Mg7NiSi4O16 (P-1) was studied in r2SCAN+U, where its elastic constant (C24) equals 0.0 GPa, its elastic constant (C25) equals 0.1 GPa, its elastic constant (C26) equals -0.2 GPa, its elastic constant (C34) equals 0.0 GPa, its elastic constant (C35) equals -0.5 GPa and its elastic constant (C36) equals 0.5 GPa.
Ca2YMg6 (P6/mmm) was studied in DFT-r2SCAN, where its mean Bader charge (Ca) equals 1.20 e and its mean Bader charge (Y) equals 1.08 e.
Within r2SCAN+rVV10, C4H12CuN10O2 (P21/c) is found to have an elastic constant (C44) of 15.2 GPa, an elastic constant (C55) of 10.5 GPa, an elastic constant (C66) of 11.3 GPa, an elastic constant (C15) of -3.2 GPa, an elastic constant (C25) of -7.9 GPa and an elastic constant (C35) of -2.0 GPa.
CaAu11Ge (C2/m) was studied in DFT-r2SCAN, where its mean Bader charge (Ca) equals 1.55 e, its mean Bader charge (Au) equals -0.19 e and its mean Bader charge (Ge) equals 0.56 e.
HfCuAgZn (F-43m) was studied in DFT-r2SCAN, where its reflectance (450 nm) equals 36 %, its reflectance (550 nm) equals 39 %, its reflectance (633 nm) equals 59 % and its reflectance (650 nm) equals 60 %.
Within DFT-r2SCAN, Na2Li5Sn4 (R-3m) is found to have a plasma frequency of 2.92 eV, a rms Fermi velocity of 6.18 ×10⁵ m/s, a resistivity times mean free path of 36.6 ×10⁻¹⁶ Ω m², a lowest plasma frequency of 0.75 eV, a highest plasma frequency of 3.54 eV and a resistivity times mean free path along best axis of 25.0 ×10⁻¹⁶ Ω m².
Within r2SCAN+rVV10, Fr2NaMnAs2 (Ibam) is found to have a mean Bader basin volume (Fr) of 43.3 Å³, a mean Bader basin volume (Na) of 9.9 Å³, a mean Bader basin volume (Mn) of 15.1 Å³ and a mean Bader basin volume (As) of 40.1 Å³.
LaEuPd4Si4 (P4/mmm) was studied in DFT-r2SCAN, where its resistivity times mean free path along worst axis equals 16.3 ×10⁻¹⁶ Ω m².